Simulation summary

formula & case & theory & remark & result \\
\hline
TiN (100), bare & MoCl5 adsorbed on a full inhibitor layer of CF3C2H4SH (bound by CF3C2H4SH → C3H4SF3* + ½ H2; 5.6 per nm²), less one molecule per cell,, 1.78 nm² cell & r2SCAN+rVV10 & its electronic state is in doubt & shortest distance from the molecule's Cl to an inhibitor's H 2.58 Å; height of the precursor's Mo above the undisturbed layer's top heavy atom 2.3 Å; net Bader charge of the adsorbed molecule -0.20 e \\
clean Mo(110) surface & MoCl5 adsorbed on a full inhibitor layer of FC6H4NH2 (bound by FC6H4NH2 → C6H5NF* + ½ H2; 2.6 per nm²), 1.54 nm² cell & r2SCAN+rVV10 & the adsorbed precursor is ionized, so this holds only at about one per cell & shortest distance from the molecule's Cl to an inhibitor's H 2.49 Å; height of the precursor's Mo above the undisturbed layer's top heavy atom 1.3 Å; net Bader charge of the adsorbed molecule -0.86 e \\
bare Cu(100) & MoCl5 adsorbed on a full inhibitor layer of butanethiol (bound by BuSH → C4H9S* + ½ H2; 5.9 per nm²), 1.01 nm² cell & r2SCAN+rVV10 & the adsorbed precursor is ionized, so this holds only at about one per cell & shortest distance from the molecule's Cl to an inhibitor's H 2.70 Å; height of the precursor's Mo above the undisturbed layer's top heavy atom 3.0 Å; net Bader charge of the adsorbed molecule -0.54 e \\
native oxide of Co metal (wurtzite CoO(0001) model, 5.7 bridging OH groups per nm²) & HfCl4 adsorbed on a full inhibitor layer of butylphosphonic acid (bound by BuPO3H2 → PC4H10O3* + H*; 2.8 per nm²), 1.40 nm² cell & r2SCAN+rVV10 & it binds more strongly between the inhibitors & shortest distance from the molecule's Cl to an inhibitor's H 2.53 Å; shortest distance from the molecule's Hf to an inhibitor's O 2.06 Å; height of the precursor's Hf above the undisturbed layer's top heavy atom -1.5 Å; net Bader charge of the adsorbed molecule -0.11 e \\
clean W(110) surface & WOCl4 adsorbed on a full inhibitor layer of aniline (bound by aniline → C6H6N* + ½ H2; 2.7 per nm²), 1.48 nm² cell & r2SCAN+rVV10 & the adsorbed precursor is ionized, so this holds only at about one per cell & shortest distance from the molecule's Cl to an inhibitor's H 2.44 Å; height of the precursor's W above the undisturbed layer's top heavy atom 0.8 Å; net Bader charge of the adsorbed molecule -0.86 e \\
distorted bare cubic TaN(100) surface & HfCl4 adsorbed on a full inhibitor layer of butylphosphonic acid (bound by BuPO3H2 → PC4H10O3* + ½ H2; 5.2 per nm²), less one molecule per cell,, 1.54 nm² cell & r2SCAN+rVV10 & the adsorbed precursor has a lower state, perhaps behind a barrier; the ideal slab's distortion is peculiar to this cell; the reference layer relaxed to a lower form & shortest distance from the molecule's Cl to an inhibitor's H 2.59 Å; height of the precursor's Hf above the undisturbed layer's top heavy atom 0.6 Å; net Bader charge of the adsorbed molecule -0.09 e \\
hydroxylated monoclinic ZrO$_{2}$($\bar{1}$11) with 4.5 bridging OH nm⁻² & MoCl5 adsorbed on a full inhibitor layer of butanal (bound by butanal + H* → C4H9O*; 3.0 per nm²), less one molecule per cell,, 1.33 nm² cell & r2SCAN+rVV10 & - & shortest distance from the molecule's Cl to an inhibitor's H 2.16 Å; shortest distance from the molecule's Cl to the surface's Zr 2.80 Å; shortest distance from the molecule's Mo to the surface's O 2.18 Å; height of the precursor's Mo above the undisturbed layer's top heavy atom -1.3 Å; net Bader charge of the adsorbed molecule -0.18 e \\
clean Ta(110) surface & MoCl5 adsorbed on a full inhibitor layer of aniline (bound by aniline → C6H6N* + ½ H2; 2.4 per nm²), 1.23 nm² cell & r2SCAN+rVV10 & the adsorbed precursor is ionized, so this holds only at about one per cell & shortest distance from the molecule's Cl to an inhibitor's H 2.44 Å; height of the precursor's Mo above the undisturbed layer's top heavy atom 2.8 Å; net Bader charge of the adsorbed molecule -0.89 e \\